First-principles data

Zr<sub>6</sub>CuSn (Pm-3), -1% uniaxial strain along [111] by SevenNet-l3i5 (machine-learned potential) → strain energy 0.297 meV per atom, uniaxial normal stress (compression negative) -0.442 GPa
NbNO<sub>5</sub> (P4/nmm) by PET-MAD-S 1.6 (machine-learned potential) (remark: without LO-TO splitting) → highest optical phonon frequency at Γ 1066 cm^-1
CsLiTeBr<sub>4</sub>Cl<sub>2</sub> (C2), at 8 GPa by HSE06 → calculated min. direct gap 3.025 eV, harmonic average of the effective mass of holes over crystal directions 0.771 m₀
B<sub>2</sub>AsSb (Aem2) by PBEsol → E<sub>form</sub> 0.21 eV per atom